DFT results

According to RPBE, Hf4Zr2C3N3 (Cm) (+1.2% biaxial strain in the (010) plane) has a density of electronic states g(E) within roughly 0.4 eV on either side of the Fermi level of 0.233 states/eV per atom. At the r2SCAN meta-GGA level, TaSi5C6 (P3m1) ((11-20)-plane biaxial strain: -1.6%) shows a density of electronic states g(E) within roughly 0.4 eV on either side of the Fermi level of 0.152 states/eV per atom, an E_strained − E_unstrained of 9.706 meV atom⁻¹ and an average in-plane stress (tensile positive) of -8.906 GPa. At the DFT (PBEsol) level, MnFe2Pd4Ni5 (Pmm2) ((100)-plane biaxial strain: -1.2%) shows a density of electronic states g(E) within roughly 0.4 eV on either side of the Fermi level of 0.778 states/eV per atom, a spin polarisation near the Fermi level of -42.44 %, a maximum site-projected spin moment of 3.651 μB, an E_strained − E_unstrained of 3.028 meV atom⁻¹ and an average in-plane stress (tensile positive) of -3.353 GPa. At the DFT (PBE) level, CuAl2O2S2 (Imma) (+1% uniaxial strain along [010]) shows a density of electronic states g(E) within roughly 0.4 eV on either side of the Fermi level of 0.258 states/eV per atom. At the DFT (PBEsol) level, ordered W0.5Mo0.5Al5 (P312) shows a density of electronic states g(E) within roughly 0.4 eV on either side of the Fermi level of 0.189 states/eV per atom. At the DFT (PBE) level, hexagonal Laves phase NbFe2 ((0001)-plane biaxial strain: -1%) shows a density of electronic states g(E) within roughly 0.4 eV on either side of the Fermi level of 1.370 states/eV per atom, a spin polarisation near the Fermi level of -5.23 %, a maximum site-projected spin moment of 1.306 μB, an E_strained − E_unstrained of 3.163 meV atom⁻¹ and an average in-plane stress (tensile positive) of -3.139 GPa. At the DFT (PBE) level, NbMo3N4 (P-6m2) (ordered, space group P-6m2, 12% unlike pairs) shows a density of electronic states g(E) within roughly 0.4 eV on either side of the Fermi level of 0.457 states/eV per atom and a ΔE relative to the P-3m1 configuration of -0.133 meV atom⁻¹. According to BLYP, Sc3HfCu8 (R3m) has a density of electronic states g(E) within roughly 0.4 eV on either side of the Fermi level of 0.881 states/eV per atom. At the GFN1-xTB (tight binding) level, AlB5P6 (Amm2) (1 GPa) shows a density of electronic states g(E) within roughly 0.4 eV on either side of the Fermi level of 0.099 states/eV per atom. At the AM05 level, MnCoNi2 (Pmmm) (+1% uniaxial strain along [001]) shows a density of electronic states g(E) within roughly 0.4 eV on either side of the Fermi level of 1.287 states/eV per atom and a maximum site-projected spin moment of 2.855 μB. At the PBE+D3(BJ) level, InAl5N5Sb (P3m1) ((0001)-plane biaxial strain: -2%) shows a density of electronic states g(E) within roughly 0.4 eV on either side of the Fermi level of 0.132 states/eV per atom. According to WC, HfCo5NiGe6 (Cmm2) (15 GPa) has a density of electronic states g(E) within roughly 0.4 eV on either side of the Fermi level of 0.652 states/eV per atom, a spin polarisation near the Fermi level of 2.17 % and a maximum site-projected spin moment of 0.123 μB. At the r²SCAN+rVV10 level, TiMoSe4 (Pmma) (2 GPa) shows a density of electronic states g(E) within roughly 0.4 eV on either side of the Fermi level of 0.519 states/eV per atom. At the vdW-DF-C09 level, Ti8Si7Ge (P2/m) (-1.2% uniaxial strain along [100]) shows a density of electronic states g(E) within roughly 0.4 eV on either side of the Fermi level of 0.593 states/eV per atom. According to DFT (PBEsol), NbWO4 (P2_1/c) (6 GPa) has a density of electronic states g(E) within roughly 0.4 eV on either side of the Fermi level of 0.899 states/eV per atom. At the r2SCAN meta-GGA level, LiPdGaF6 (P-31c) ((0001)-plane biaxial strain: -1%) shows a density of electronic states g(E) within roughly 0.4 eV on either side of the Fermi level of 0.566 states/eV per atom, an E_strained − E_unstrained of 1.034 meV atom⁻¹ and an average in-plane stress (tensile positive) of -1.164 GPa. At the vdW-DF-C09 level, GeSiCSn (P3m1) shows a density of electronic states g(E) within roughly 0.4 eV on either side of the Fermi level of 0.294 states/eV per atom. According to DFT (PBE), La3Ni4Si4 (Immm) has a density of electronic states g(E) within roughly 0.4 eV on either side of the Fermi level of 0.785 states/eV per atom. According to r²SCAN+rVV10, Mo2CoNiP2 (P-62m) has a density of electronic states g(E) within roughly 0.4 eV on either side of the Fermi level of 0.566 states/eV per atom. At the PBE+D3(BJ) level, NbWMo2S8 (Imm2) (ε_biax = +3% in the (010) plane, all other strains zero) shows a density of electronic states g(E) within roughly 0.4 eV on either side of the Fermi level of 0.223 states/eV per atom, an E_strained − E_unstrained of 25.05 meV atom⁻¹ and an average in-plane stress (tensile positive) of 7.415 GPa. At the SCAN level, Nb6CN5 (P2/m) shows a density of electronic states g(E) within roughly 0.4 eV on either side of the Fermi level of 0.420 states/eV per atom. According to r2SCAN meta-GGA, TaNb2N3 (P21/m) (+1% uniaxial strain along [001]) has a density of electronic states g(E) within roughly 0.4 eV on either side of the Fermi level of 0.398 states/eV per atom, an E_strained − E_unstrained of 0.457 meV atom⁻¹ and a uniaxial tensile stress (negative in compression) of 1.625 GPa. According to DFT (PBEsol), alpha-Nb2C (Pnma) (ε_biax = +2.25% in the (001) plane, all other strains zero) has a density of electronic states g(E) within roughly 0.4 eV on either side of the Fermi level of 0.483 states/eV per atom, an E_strained − E_unstrained of 22.87 meV atom⁻¹ and an average in-plane stress (tensile positive) of 11.88 GPa. According to DFT (PBEsol), SnSi5Ge5C (Pm) (uniaxial strain ∥ [100]: +2%) has a density of electronic states g(E) within roughly 0.4 eV on either side of the Fermi level of 0.124 states/eV per atom, an E_strained − E_unstrained of 2.709 meV atom⁻¹ and a uniaxial tensile stress (negative in compression) of 2.159 GPa. At the SCAN level, GeBi2Ga2Se7 (P-3m1) shows a density of electronic states g(E) within roughly 0.4 eV on either side of the Fermi level of 0.143 states/eV per atom. At the r2SCAN meta-GGA level, Ta6NbC7 (Immm) ((001)-plane biaxial strain: -0.5%) shows a density of electronic states g(E) within roughly 0.4 eV on either side of the Fermi level of 0.305 states/eV per atom, an E_strained − E_unstrained of 1.275 meV atom⁻¹ and an average in-plane stress (tensile positive) of -3.655 GPa. At the PBE+D3(BJ) level, Ca2In (Pnma) shows a density of electronic states g(E) within roughly 0.4 eV on either side of the Fermi level of 0.778 states/eV per atom. According to optB88-vdW, PdRuNi2Ge2Si2 (Pm) has a density of electronic states g(E) within roughly 0.4 eV on either side of the Fermi level of 0.299 states/eV per atom. According to DFT-LDA, thiospinel CoNi2S4 (Fd-3m) has a density of electronic states g(E) within roughly 0.4 eV on either side of the Fermi level of 0.568 states/eV per atom. At the DFT (PBEsol) level, Hf3SiNb2N6 (P-3m1) shows a density of electronic states g(E) within roughly 0.4 eV on either side of the Fermi level of 0.338 states/eV per atom. According to DFT (PBEsol), violarite (FeNi2S4) (Fd-3m) (ε_biax = -1.5% in the (110) plane, all other strains zero) has a density of electronic states g(E) within roughly 0.4 eV on either side of the Fermi level of 0.512 states/eV per atom, an E_strained − E_unstrained of 7.022 meV atom⁻¹ and an average in-plane stress (tensile positive) of -5.244 GPa. According to rev-vdW-DF2, Si6Ge5Sn (P3m1) (-2% uniaxial strain along [0001]) has a density of electronic states g(E) within roughly 0.4 eV on either side of the Fermi level of 0.066 states/eV per atom.